compound & space group & method & colour CIELAB (L*) & colour CIELAB (a*) & colour CIELAB (b*) & colour CIELAB (C*) \\
\hline
Sr$_{2}$CaZnN & #123 & r2SCAN+rVV10 & 58 & -6 & -8 & 10 \\
BaRh$_{2}$P$_{2}$ & #15 & r²SCAN & 73 & 2 & 5 & 5 \\
In$_{2}$Sn$_{2}$S$_{3}$ & #15 & r2SCAN+rVV10 & 75 & 1 & -1 & 2 \\
EuNi2As2 & I4/mmm & r²SCAN & 77 & -5 & 22 & 22 \\